DFT results

Calculations on trigonal Al3As2Sb in P3m1 with DFT (PBEsol) yield an average volume per atom of 25.0 A^3/atom.
Calculations on tetragonal Na2GeMoN4 in I-4 with DFT (PBEsol) yield an average volume per atom of 14.2 A^3/atom.
Calculations on NbTi2MoB4 in Amm2 with r2SCAN+D3(BJ) yield an average volume per atom of 10.5 A^3/atom.
Calculations on monoclinic InGa2Al3As4Bi2 in Cm with r2SCAN0 yield an average volume per atom of 26.1 A^3/atom.
With DFT (r2SCAN), we obtain for monoclinic MoTa2W3 in P2/m an average volume per atom of 16.4 A^3/atom.
With MACE-MPA-0 (machine-learned potential), we obtain for TaNbMo8 in Cmmm (+1% biaxial strain in the (001) plane) an average volume per atom of 16.3 A^3/atom.
With r2SCAN+D3(BJ), we obtain for Ca3MgCu2 in P4/mmm (-1% biaxial strain in the (100) plane) an average volume per atom of 24.0 A^3/atom.
Calculations on TlHCl2 in R-3m with DFT-LDA yield an average volume per atom of 29.6 A^3/atom.